Simulation summary

Ta3Be2 [P4/mbm, No. 127] / RPBE (remark: not checked against measurements; the phonons aren't converged) / electron-phonon coupling constant λ 0.582 / transport electron-phonon coupling constant λ_tr (along a) 0.591 / transport electron-phonon coupling constant λ_tr (along c) 0.645 / logarithmic average phonon energy ω_log 15.1 meV
γ-TiCu / PBEsol (remark: not checked against measurements) / electron-phonon coupling constant λ 0.291 / transport electron-phonon coupling constant λ_tr (along a) 0.297 / transport electron-phonon coupling constant λ_tr (along c) 0.291 / logarithmic average phonon energy ω_log 19.8 meV
CsCl-type RhBe / RPBE (remark: not checked against measurements) / electron-phonon coupling constant λ 0.357 / transport electron-phonon coupling constant λ_tr 0.474 / logarithmic average phonon energy ω_log 21.3 meV
rock-salt YS [Fm-3m] / RPBE (remark: not checked against measurements) / electron-phonon coupling constant λ 0.815 / transport electron-phonon coupling constant λ_tr 1.18 / logarithmic average phonon energy ω_log 12.8 meV
A15 Mo3Al / r2SCAN (remark: not checked against measurements) / electron-phonon coupling constant λ 0.332 / transport electron-phonon coupling constant λ_tr 0.341 / logarithmic average phonon energy ω_log 24.7 meV
Heusler ScNi2In / RPBE (remark: not checked against measurements) / electron-phonon coupling constant λ 0.326 / transport electron-phonon coupling constant λ_tr 0.354 / logarithmic average phonon energy ω_log 12.4 meV
WRh3 [P63/mmc] / r²SCAN with spin–orbit coupling (remark: not checked against measurements) / electron-phonon coupling constant λ 0.411 / transport electron-phonon coupling constant λ_tr (along a) 0.398 / transport electron-phonon coupling constant λ_tr (along c) 0.412 / logarithmic average phonon energy ω_log 20.7 meV
LaCu2 [P6/mmm] / PBEsol (remark: not checked against measurements) / electron-phonon coupling constant λ 0.415 / transport electron-phonon coupling constant λ_tr (along a) 0.406 / transport electron-phonon coupling constant λ_tr (along c) 0.420 / logarithmic average phonon energy ω_log 9.47 meV